Computed values

| Compound | Space group | Case | Theory | Remark | Surface energy [J/m²] |
|---|---|---|---|---|---|
| Pb2FeTaO6 | I4mm | (001) surface | r2SCAN meta-GGA | may be polar | 1.0 |
| monoclinic NiP₄Pt(10-1) slab | P2₁/c, monoclinic | ISPIN = 1 | r2SCAN meta-GGA | - | 1.5 |
| rhombohedral Al₂AsGe₄Y₃Zn₂(01-15) slab | R3m, rhombohedral | - | r2SCAN meta-GGA | - | 0.9 |
| BeHfN2 | P3m1 | (01-12) surface | r2SCAN meta-GGA | - | 1.4 |